DFT results

PtRhTe3 (R-3m)
functional: r2SCAN+rVV10
mean atoms-in-molecules (AIM) basin volume for Pt: 19.6 Å^3
mean atoms-in-molecules (AIM) basin volume for Rh: 17.8 Å^3
mean atoms-in-molecules (AIM) basin volume for Te: 26.8 Å^3

Mg₂MnNi₃ intermetallic (P6₃/mmc)
functional: DFT (r2SCAN)
nearest-neighbour Ni–Ni distance: 2.36 Å
Mn–Ni nearest-neighbor distance: 2.44 Å
Mg–Ni nearest-neighbor distance: 2.81 Å

Mg2CrPd9 (P4/mmm)
functional: r2SCAN with spin–orbit coupling
magnetic anisotropy constant K: -0.098 MJ/m³
MCA energy: -0.11 meV per magnetic atom

NbV₆W₂ intermetallic (P1̄)
functional: DFT (r2SCAN)
volume: 15 A^3/atom

CdKAsCl₆ (P312)
functional: r2SCAN+rVV10
mean atoms-in-molecules (AIM) basin volume for K: 21.6 Å^3
mean atoms-in-molecules (AIM) basin volume for Cd: 15.8 Å^3
mean atoms-in-molecules (AIM) basin volume for As: 14.1 Å^3
mean atoms-in-molecules (AIM) basin volume for Cl: 32.8 Å^3

cesium calcium chloride Cs₄Ca₃Cl₁₀ (I4/mmm)
functional: r2SCAN+rVV10
number of electrons in occupied 5p states per Cs atom: 6.0
normalized first moment of the occupied Cs 5p projected density of states about the VBM: -5.86 eV
number of electrons in occupied 3p states per Cl atom: 5.8
normalized first moment of the occupied Cl 3p projected density of states about the VBM: -0.90 eV

Gd₂GeMoO₈ (I4̄)
functional: hybrid DFT (HSE06)
calculated band gap: 3.9 eV

barium manganese neptunium nitride Ba₂Mn₂NpN₆ (R3̄m)
functional: DFT (r2SCAN)
Mn–N nearest-neighbor distance: 1.71 Å
Np–N nearest-neighbor distance: 2.18 Å
Ba–N nearest-neighbor distance: 3.02 Å

Mg2RhZn (Pm)
functional: DFT (r2SCAN)
interband ε_2 at 0.5 eV: 70
interband ε_2 at 0.75 eV: 54
interband ε_2 at 1 eV: 35
interband ε_2 at 1.25 eV: 25
interband ε_2 at 1.5 eV: 20
interband ε_2 at 2 eV: 15

Y₂Pd₂Zn₃ intermetallic (C2/m)
functional: DFT (r2SCAN)
elastic stiffness constant C44: 61.4 GPa
elastic stiffness constant C55: 38.9 GPa
elastic stiffness constant C66: 21.9 GPa
elastic stiffness constant C15: 1.4 GPa
elastic stiffness constant C25: -3.7 GPa
elastic stiffness constant C35: 15.1 GPa

Ba₂SiSe₄ (P2₁/m)
functional: r2SCAN with spin–orbit coupling
spin-splitting energy ΔE (VB): 0.00 meV
spin-splitting coefficient α_VB: 0.00 eV Å
conduction band spin-splitting energy: 0.00 meV
spin-splitting strength α in the conduction band: 0.00 eV Å

ordered MgTe₀.₅Se₀.₅ (P4/mmm)
functional: DFT (r2SCAN)
ab-plane hole mass: 0.64 m₀
m*_h,∥c: 0.80 m₀